Calculated properties

rev-vdW-DF2 gives SiHBr3 adsorbed on Mo/Si-terminated tetragonal MoSi2(110) (remark: this method missed its lab check on binding energies) an adsorption Gibbs free energy ΔG_ads(T, p) at T = 200 °C and p = 10 Pa, harmonic approximation of -1.10 eV, an adsorption Gibbs free energy ΔG_ads(T, p) at T = 300 °C and p = 10 Pa, harmonic approximation of -0.84 eV and an adsorption Gibbs free energy ΔG_ads(T, p) at T = 400 °C and p = 10 Pa, harmonic approximation of -0.58 eV. PBE0-D3(BJ) gives gaseous Zr(NMe2)(OH)3 a d(Zr-N), centre to ligand of 2.031 Å, a d(Zr-O), centre to ligand of 1.947 Å, an intrinsic atomic orbital charge on the central Zr of 1.62 e and a QTAIM charge on the central Zr of 2.61 e. PBEsol + Boltzmann transport with electron-phonon scattering gives CaGe (Cmcm) (axes c < a < b) (remark: the same calculation in r2SCAN missed its lab check on Hall coefficients for a constant mean free path; so anisotropic that a polycrystal's value can lie far from the mean; the functionals disagree on the Hall coefficient's sign) an initial slope dρ_H/dB of the ordinary Hall resistivity for B ∥ a at 295 K (negative if electron-like) of -7.92 ×10⁻¹⁰ m³/C, a low-field ordinary Hall constant at 295 K for a field applied along the b direction (positive if hole-like) of 6.27 ×10⁻¹⁰ m³/C, a low-field ordinary Hall coefficient R_H at 295 K for B ∥ c of 0.325 ×10⁻¹⁰ m³/C and a low-field ordinary Hall constant at 295 K, averaged over field directions (positive if hole-like) of -0.442 ×10⁻¹⁰ m³/C. DFT (r2SCAN) predicts that PuNi3-type YIr3 (crystal structure from r2SCAN) has a ρλ along the a axis at constant λ of 15.3 ×10⁻¹⁶ Ω m², a (ρ₀λ)_c, constant mean free path of 13.0 ×10⁻¹⁶ Ω m² and a constant-mean-free-path ρλ (harmonic mean over the three principal axes) of 14.4 ×10⁻¹⁶ Ω m². transition-state theory with Eckart tunneling on ωB97M-V//ωB97X-D3(BJ) predicts that the gas-phase reaction HfCl4 + cyclo[CH2SiH2CH2SiH2] → Hf(CH2SiH2CH2SiH2Cl)Cl3 (second reactant: a molecular model of a carbosilane ring of two Si; surface modeled: a low-k organosilicate) (remark: not checked against measurements; another of the model's groups binds in the highest saddle, which may lie too low) has a decadic logarithm of the reaction rate constant in cm³ per molecule per second at 100 °C in the high-pressure limit of -28.8, a decadic logarithm of the reaction rate constant in cm³ per molecule per second at 200 °C in the high-pressure limit of -25.8, a decadic logarithm of the reaction rate constant in cm³ per molecule per second at 300 °C in the high-pressure limit of -23.9 and a decadic logarithm of the reaction rate constant in cm³ per molecule per second at 400 °C in the high-pressure limit of -22.5. hybrid DFT (HSE06) gives Ta:ZrO2, monoclinic P21/c, with Ta on 12.5% and compensating vacancies on 3.12% of the cation sites (σ = 0, single SQS configuration, Zr27Ta4O64) a mean static dielectric constant at fixed strain of 20.2, a minimum principal static dielectric constant (clamped, constant strain) of 16.8, an intermediate principal static dielectric constant (strain-clamped) of 20.8 and a maximum principal value of the clamped static dielectric tensor (constant strain) of 22.9. transition-state theory on rev-vdW-DF2//r²SCAN+rVV10 gives the reaction aniline → NHPh* + H* (by N-H scission, opening one of the surface's Si-Si bonds) on Si(100)-(2×1), with one H on each dimer atom (1.18 nm² cell, gas at 10 Pa) (remark: this method missed its lab check on sticking probabilities; the saddle covers only part of the step) a k_B T² d ln k/dT for the reaction from the adsorbed state at 250 °C of 1.02 eV, a base-10 logarithm of the unimolecular rate constant from the adsorbed state in s⁻¹ at 250 °C of 1.4, a log10(k_rev/s⁻¹) at 250 °C of 0.0 and a lg(r_f / s⁻¹) per site, reverse reaction excluded, T = 250 °C of -7.8. r²SCAN+rVV10 gives the reaction [C5H7O2]* + MoCl5 → Cl* + [C5H7O2]MoCl4* at a full inhibitor layer of acetylacetone (enol) (bound by Hacac + OH* → C5H7O2* + H2O; 2.8 per nm²) on (0001) surface of wurtzite CoO bearing 5.7 bridging OH groups per square nanometre, representing cobalt native oxide (cell footprint 1.40 nm²) (remark: not checked against measurements; from a constrained structure, not a true saddle; its electronic state is in doubt) a transition-state energy referenced to the reactants at infinite separation of -1.04 eV and a surface reaction barrier starting from the adsorbed state of 2.36 eV.